First-principles data

DFT-PBEsol gives a neutral Ge_{i} center in GeSi11 [P3m1] (48-atom cell) a largest displacement magnitude among host-lattice atoms of 1.661 Å.
DFT-r2SCAN gives TaAl [P-6m2] (remark: doubtful: it includes the strain energy of another functional's geometry) a formation energy of -0.22 eV per atom. Experiment gives TaAl (phase not stated) a formation enthalpy of -19.2 kcal/mol (298 K).